compound & symmetry & case & method & remark & result \\
\hline
tetragonal TiSrO3 & - & Ru incorporated on the Ti sublattice, charge 0, spin 1, about C1 symmetry, nucleus: Ti with 6 O at 1.87 to 2.04 Å, 3.92 Å from the atom with the most spin & PBEsol on HSE06 geometries & hardly checked against measurements for such a metal; some of the distortion may be the host's own & isotropic hyperfine parameter a for ⁴⁷Ti 1.06 MHz; ⁴⁷Ti anisotropic hyperfine coupling b (A∥ = a + 2b) -0.10 MHz \\
anatase TiO2 & - & N–N defect pair (N(O)–N(O)), charge +1, spin 1/2, about Cs symmetry, nucleus: Ti with 4 O at 1.88 to 1.93 Å and 2 N at 1.93 to 2.09 Å, 2.09 Å from the atom with the most spin & PBEsol on HSE06 geometries & hardly checked against measurements for such a metal; this charge is never the stable one; much of the isotropic part may be the PAW potential's error; the orbital term is left out, and may be large & isotropic hyperfine parameter a for ⁴⁷Ti 3.63 MHz \\
monoclinic HfO2 & - & Zr–Ti defect pair (Zr(Hf)–Ti(Hf)), charge -1, spin 1/2, about C1 symmetry, nucleus: Ti with 7 O at 2.03 to 2.32 Å, part of the defect and with the most spin & HSE06 hybrid DFT & transition-metal guests' couplings missed their lab check; much of the isotropic part may be the PAW potential's error; the orbital term is left out, and may be large & isotropic hyperfine parameter a for ⁴⁷Ti 43.5 MHz \\
HfSiO4 & I41/amd & Si on Hf's site next to Ti on Hf's site, charge -1, spin 1/2, about Cs symmetry, nucleus: Ti with 7 O at 1.97 to 2.21 Å, part of the defect and with the most spin & r2SCAN on HSE06 geometries & transition-metal guests' couplings missed their lab check; much of the isotropic part may be the PAW potential's error; the orbital term is left out, and may be large; in a test radical the isotropic part was over 25% off the all-electron value & isotropic hyperfine parameter a for ⁴⁷Ti 24.3 MHz \\